DFT results

Au$_3$Zn$_2$Al$_2$ (No. 12) by r²SCAN → average QTAIM atomic volume of Au 26.0 Å3, average QTAIM atomic volume of Zn 12.8 Å3, average QTAIM atomic volume of Al 7.5 Å3
Ag$_9$Au$_2$Sn (No. 123) by r²SCAN → average QTAIM atomic volume of Ag 17.1 Å3, average QTAIM atomic volume of Au 20.1 Å3, average QTAIM atomic volume of Sn 20.1 Å3
zirconium monosulfide (No. 129) by r²SCAN → average QTAIM atomic volume of Zr 14.7 Å3, average QTAIM atomic volume of S 21.3 Å3
TiW (No. 129) by r²SCAN → average QTAIM atomic volume of Ti 12.4 Å3, average QTAIM atomic volume of W 20.5 Å3
Y2Se2S (Immm) by r²SCAN+rVV10 → average QTAIM atomic volume of Y 14.9 Å3, average QTAIM atomic volume of Se 36.3 Å3, average QTAIM atomic volume of S 34.4 Å3
C$_{32}$H$_{32}$N$_2$O$_3$ (No. 5) by r²SCAN+rVV10 → average QTAIM atomic volume of C 10.3 Å3, average QTAIM atomic volume of H 5.9 Å3, average QTAIM atomic volume of O 16.8 Å3, average QTAIM atomic volume of N 13.2 Å3
Pd$_8$GaSn$_2$ (No. 71) by r²SCAN → average QTAIM atomic volume of Pd 17.0 Å3, average QTAIM atomic volume of Ga 12.2 Å3, average QTAIM atomic volume of Sn 15.5 Å3
Ti$_2$FeNiIr$_2$Ga$_2$ (No. 115) by r²SCAN → average QTAIM atomic volume of Ti 9.0 Å3, average QTAIM atomic volume of Fe 12.4 Å3, average QTAIM atomic volume of Ni 12.7 Å3, average QTAIM atomic volume of Ir 20.8 Å3, average QTAIM atomic volume of Ga 11.8 Å3
La$_2$Ni$_2$Ga$_3$Sn (No. 65) by r²SCAN → average QTAIM atomic volume of La 22.8 Å3, average QTAIM atomic volume of Ni 16.3 Å3, average QTAIM atomic volume of Ga 21.6 Å3, average QTAIM atomic volume of Sn 22.6 Å3
Na$_2$Sb$_5$O$_3$(SCN)$_2$F$_9$ (No. 2) by r²SCAN+rVV10 → average QTAIM atomic volume of Na 8.5 Å3, average QTAIM atomic volume of Sb 19.0 Å3, average QTAIM atomic volume of C 10.7 Å3, average QTAIM atomic volume of O 13.2 Å3, average QTAIM atomic volume of N 17.9 Å3, average QTAIM atomic volume of S 27.5 Å3
Sr3Pt3Si (C2/m) by r²SCAN → average QTAIM atomic volume of Sr 20.0 Å3, average QTAIM atomic volume of Pt 33.6 Å3, average QTAIM atomic volume of Si 14.8 Å3
AcUN$_3$ (No. 221) by r²SCAN → average QTAIM atomic volume of Ac 22.8 Å3, average QTAIM atomic volume of U 14.2 Å3, average QTAIM atomic volume of N 14.3 Å3